Simulation summary

Compound & Symmetry & Theory & Maximum local moment m$_{max}$ [Bohr magnetons] & net magnetization [T] & Modulus of the electron spin polarization P(E$_F$) [%] \\
\hline
VPdCuP$_2$ & Pmn2$_1$, No. 31 & r²SCAN+rVV10 & 1.11 & 0.00 & 0.00 \\